Relaxed structures from a DFT study of gaseous Co(EtCp)(OH); name: (ethylcyclopentadienyl)(hydroxo)cobalt

They can include metastable forms and fragments. An ion may have rearranged or come apart. Learned potentials proposed many of the starting structures.

The neutral form of Co(EtCp)(OH) (7 C, 1 Co, 10 H and 1 O atoms, quartet), relaxed in ωB97X-D3(BJ):
19
pbc="F F F"
Co 0.274 -0.194 1.662
C -1.234 0.653 0.185
C -0.489 -0.356 -0.49
C 0.365 -0.171 -1.718
C 1.441 0.908 -1.564
C -0.678 -1.572 0.227
C -1.545 -1.319 1.336
C -1.887 0.065 1.304
H -1.285 1.705 -0.099
H 0.838 -1.134 -1.967
H -0.29 0.079 -2.571
H 2.129 0.656 -0.741
H 0.993 1.888 -1.336
H 2.032 1.015 -2.487
H -0.242 -2.535 -0.041
H -1.907 -2.057 2.052
H -2.539 0.581 2.009
O 1.781 0.52 2.308
H 2.245 1.269 1.929

The cation of Co(EtCp)(OH) (7 C, 1 Co, 10 H and 1 O atoms, charge +1, singlet), relaxed in ωB97X-D3(BJ):
19
pbc="F F F"
Co 0.229 -0.441 1.447
C -0.975 0.691 0.347
C -0.418 -0.357 -0.466
C 0.467 -0.199 -1.663
C 1.326 1.064 -1.664
C -0.828 -1.602 0.123
C -1.617 -1.333 1.264
C -1.705 0.085 1.417
H -0.812 1.76 0.213
H 1.091 -1.102 -1.76
H -0.204 -0.204 -2.541
H 2.001 1.088 -0.794
H 0.713 1.978 -1.66
H 1.948 1.094 -2.57
H -0.502 -2.588 -0.212
H -2.006 -2.074 1.965
H -2.186 0.612 2.243
O 1.542 0.323 2.134
H 1.935 1.204 2.177

The anion of Co(EtCp)(OH) (7 C, 1 Co, 10 H and 1 O atoms, charge -1, triplet), relaxed in ωB97X-D3(BJ):
19
pbc="F F F"
Co 1.381 -0.702 0.128
C -0.781 -1.057 0.376
C -0.579 0.047 -0.507
C -1.036 1.469 -0.291
C -0.668 2.029 1.086
C 0.122 -0.441 -1.651
C 0.358 -1.839 -1.474
C -0.197 -2.218 -0.219
H -1.296 -1.023 1.339
H -0.581 2.101 -1.074
H -2.132 1.544 -0.436
H 0.421 1.966 1.24
H -1.143 1.442 1.89
H -0.991 3.08 1.198
H 0.42 0.161 -2.512
H 0.873 -2.498 -2.174
H -0.183 -3.221 0.213
O 2.969 -0.193 1.013
H 3.043 -0.647 1.857
